DFT results

According to RPBE//rev-vdW-DF2, the reaction N2H4* → 2 NH2* on Mo(110) precovered with 1.1 PhEt per nm² (1.75 nm² cell, PhEt: ethylbenzene) (remark: any barrier to entering the layer is left out) has a transition-state energy referenced to the vapor-phase reactant of -0.39 eV. At the optB88-vdW//rev-vdW-DF2 level, the reaction Ru(EtCp)(dmpd)* → Ru(CH3C(CH)CHC(CH2)CH3)(EtCp)* + H* on Ru(0001) precovered with 0.6 (EtCp) per nm² (1.59 nm² cell, dmpd: 2,4-dimethylpentadienyl) (remark: the same calculation in rev-vdW-DF2 missed its lab check on clean surfaces' barriers; any barrier to entering the layer is left out) shows a transition-state energy referenced to the vapor-phase reactant of -0.80 eV.